Simulation summary

* CrMgRh₆ (P4/mmm, No. 123): r2SCAN distance between the nearest chromium and rhodium atoms 2.65 Å, dNN(Rh–Rh) 2.65 Å, distance between the nearest magnesium and rhodium atoms 2.69 Å
* CaFe₂O₆Sn (R3, No. 146): r²SCAN+U distance between the nearest iron and oxygen atoms 1.94 Å, distance between the nearest tin and oxygen atoms 2.06 Å, distance between the nearest calcium and oxygen atoms 2.26 Å
* LiFe2F6 (P42/mnm): r²SCAN+U distance between the nearest lithium and fluorine atoms 1.95 Å, distance between the nearest iron and fluorine atoms 1.97 Å
* C7H4Cl4FGaO (P21/m): r²SCAN+rVV10 distance between the nearest hydrogen and carbon atoms 1.08 Å, distance between the nearest carbon and oxygen atoms 1.24 Å, distance between the nearest carbon and fluorine atoms 1.33 Å, dNN(C–C) 1.38 Å, distance between the nearest carbon and chlorine atoms 1.73 Å, distance between the nearest gallium and oxygen atoms 1.96 Å
* SrPdTe (P-6m2): r²SCAN+rVV10 distance between the nearest palladium and tellurium atoms 2.66 Å, distance between the nearest strontium and palladium atoms 3.42 Å
* Ba5Sb2AsO (Cmc21): r²SCAN+rVV10 distance between the nearest barium and oxygen atoms 2.56 Å, distance between the nearest barium and arsenic atoms 3.29 Å, distance between the nearest antimony and arsenic atoms 3.32 Å, distance between the nearest barium and antimony atoms 3.42 Å
* CsDyS₂ (P6₃/mmc, No. 194): r²SCAN+rVV10 distance between the nearest dysprosium and sulfur atoms 2.76 Å, distance between the nearest cesium and sulfur atoms 3.45 Å
* C₃Cr₂V₄Zn₃ (C2/c, No. 15): r2SCAN distance between the nearest vanadium and carbon atoms 1.98 Å, distance between the nearest chromium and carbon atoms 2.02 Å, distance between the nearest vanadium and zinc atoms 2.71 Å
* Zn3Sb2 (P-421m): r2SCAN distance between the nearest zinc and antimony atoms 2.63 Å
* Ac₂NpO₈Rb (P2/m, No. 10): r2SCAN dNN(O–O) 1.50 Å, distance between the nearest neptunium and oxygen atoms 2.04 Å, distance between the nearest actinium and oxygen atoms 2.49 Å, distance between the nearest rubidium and oxygen atoms 2.97 Å
* Co₂HfZn (P4/mmm, No. 123): r2SCAN distance between the nearest cobalt and zinc atoms 2.60 Å, distance between the nearest hafnium and cobalt atoms 2.60 Å
* Ag₂InSc₃ (P4/mmm, No. 123): r2SCAN distance between the nearest scandium and silver atoms 2.94 Å, distance between the nearest scandium and indium atoms 3.08 Å
* Cl₆CrTm (C2, No. 5): r²SCAN+U+rVV10 distance between the nearest chromium and chlorine atoms 2.36 Å, distance between the nearest thulium and chlorine atoms 2.58 Å
* Fe₄Rh (I4/m, No. 87): r2SCAN dNN(Fe–Fe) 2.50 Å, distance between the nearest iron and rhodium atoms 2.55 Å
* Ni5Ga2Sn (I4/mmm): r2SCAN distance between the nearest nickel and gallium atoms 2.44 Å, dNN(Ni–Ni) 2.63 Å, distance between the nearest nickel and tin atoms 2.63 Å
* Ge₄La₂Rh₃Zn (P4̄m2, No. 115): r2SCAN distance between the nearest rhodium and germanium atoms 2.46 Å, distance between the nearest zinc and germanium atoms 2.56 Å, distance between the nearest lanthanum and germanium atoms 3.28 Å
* Ag₂ScTe₃ (C2/m, No. 12): r²SCAN+rVV10 distance between the nearest silver and tellurium atoms 2.73 Å, distance between the nearest scandium and tellurium atoms 2.88 Å
* Au₃Ca₂GeZn₄ (P4̄m2, No. 115): r2SCAN distance between the nearest gold and zinc atoms 2.51 Å, distance between the nearest zinc and germanium atoms 2.59 Å, distance between the nearest calcium and zinc atoms 3.22 Å
* Cd(H2PO4)2·2H2O (P21/c): r²SCAN+rVV10 distance between the nearest hydrogen and oxygen atoms 0.99 Å, distance between the nearest phosphorus and oxygen atoms 1.51 Å, distance between the nearest cadmium and oxygen atoms 2.27 Å
* Fe₄NiO₈Zn (R3m, No. 160): r²SCAN+U distance between the nearest iron and oxygen atoms 1.90 Å, distance between the nearest zinc and oxygen atoms 1.95 Å, distance between the nearest nickel and oxygen atoms 2.05 Å
* K4Cu4OCl10 (C2/c): r2SCAN distance between the nearest copper and oxygen atoms 1.92 Å, distance between the nearest copper and chlorine atoms 2.24 Å, distance between the nearest potassium and chlorine atoms 3.07 Å
* Ga₃Hf₃Ir (Cmcm, No. 63): r2SCAN dNN(Ga–Ga) 2.43 Å, distance between the nearest iridium and gallium atoms 2.49 Å, distance between the nearest hafnium and gallium atoms 2.69 Å
* MoO₃Sr (P2₁/m, No. 11): r²SCAN+U distance between the nearest molybdenum and oxygen atoms 1.98 Å, distance between the nearest strontium and oxygen atoms 2.53 Å
* Ag₂MgSe₄Te (Imma, No. 74): r2SCAN distance between the nearest magnesium and selenium atoms 2.75 Å, distance between the nearest silver and selenium atoms 2.80 Å, distance between the nearest tellurium and selenium atoms 2.83 Å
* C₃H₇NO₂S (P2₁/c, No. 14): r²SCAN+rVV10 distance between the nearest hydrogen and nitrogen atoms 1.04 Å, distance between the nearest carbon and hydrogen atoms 1.09 Å, distance between the nearest carbon and oxygen atoms 1.25 Å, distance between the nearest hydrogen and sulfur atoms 1.35 Å
* La6IrTe2 (P-62m): r²SCAN+rVV10 distance between the nearest lanthanum and iridium atoms 2.94 Å, distance between the nearest lanthanum and tellurium atoms 3.35 Å
* IrRhSc₂ (P4/mmm, No. 123): r2SCAN distance between the nearest scandium and iridium atoms 2.78 Å, distance between the nearest scandium and rhodium atoms 2.78 Å
* Ge₅Mn₂Ti₄ (Ibam, No. 72): r2SCAN distance between the nearest manganese and germanium atoms 2.49 Å, distance between the nearest titanium and germanium atoms 2.52 Å, dNN(Ge–Ge) 2.55 Å
* BiCaHf (P4/nmm, No. 129): r²SCAN+rVV10 dNN(Hf–Hf) 3.10 Å, distance between the nearest hafnium and bismuth atoms 3.12 Å, distance between the nearest calcium and bismuth atoms 3.16 Å
* BCoInRh₂ (P4/mmm, No. 123): r2SCAN distance between the nearest cobalt and boron atoms 1.97 Å, distance between the nearest rhodium and boron atoms 2.05 Å, distance between the nearest rhodium and indium atoms 2.85 Å
* BiCa₂Rh₃ (R3̄m, No. 166): r2SCAN distance between the nearest rhodium and bismuth atoms 2.70 Å, distance between the nearest calcium and rhodium atoms 3.14 Å
* MgCdIn4Se8 (R3m): r²SCAN+rVV10 distance between the nearest cadmium and selenium atoms 2.60 Å, distance between the nearest indium and selenium atoms 2.62 Å, distance between the nearest magnesium and selenium atoms 2.67 Å